* Sn4Pd9La2 (P-3m1, no. 164): r²SCAN resistivity times mean free path along worst axis 35.7 ×10⁻¹⁶ Ω m²
* C16H15N3O5 (P-1): r2SCAN+rVV10 mean Bader basin volume (C) 9.1 Å³, mean Bader basin volume (H) 5.8 Å³, mean Bader basin volume (O) 16.0 Å³, mean Bader basin volume (N) 15.4 Å³
* C4H16Cl4CuN2O2 (C2/c): r2SCAN+rVV10 mean Bader charge (N) -1.12 e, mean Bader charge (H) 0.32 e, mean Bader charge (Cu) 0.98 e, mean Bader charge (C) 0.28 e, mean Bader charge (O) -1.23 e, mean Bader charge (Cl) -0.65 e
* Ba2AgGa3Al4 (P-4m2): r²SCAN plasma frequency 3.54 eV, rms Fermi velocity 5.68 ×10⁵ m/s, resistivity times mean free path 24.5 ×10⁻¹⁶ Ω m², lowest plasma frequency 2.25 eV, highest plasma frequency 4.03 eV, resistivity times mean free path along best axis 19.5 ×10⁻¹⁶ Ω m²
* Bi2GaLa7N2 (I4/mmm, no. 139): r2SCAN+rVV10 bulk modulus 63 GPa
* Sn2O4C (P2_12_12_1, no. 19): r²SCAN electrons per atom (filled shells, O 2p) 4.8, band centre from the valence band top (filled shells, O 2p) -4.09 eV
* Nb6Mn3O11 (P-3m1, no. 164): r2SCAN+U hole mass (in the ab plane) 1.9 m_e, hole mass (along c) 13 m_e
* YF3 (P-3c1, no. 165): r2SCAN + SOC valence spin splitting 0.00 meV, valence spin splitting coefficient α 0.00 eV Å, conduction spin splitting 0.00 meV, conduction spin splitting coefficient α 0.00 eV Å
* Ba2LaSbO6 (Fm-3m), 121Sb Mössbauer spectrum: r²SCAN isomer shift against InSb (Sb) 8.13 mm/s, quadrupole coupling (Sb) 0.00 mm/s
* SnPdCa2 (Amm2, no. 38), Sn-119 Mossbauer data: r²SCAN isomer shift against CaSnO3 or SnO2 (Sn) 1.90 mm/s, quadrupole splitting (Sn) 0.99 mm/s, field gradient Vzz (Sn) -11.7 ×10²¹ V/m², field gradient's asymmetry (Sn) 0.38
* In5Pd2Ba (Immm, no. 71): r²SCAN bulk modulus 61 GPa
* InSr3 (P4/mmm, no. 123): r²SCAN mean interband ε2 from 800 to 2500 nm 29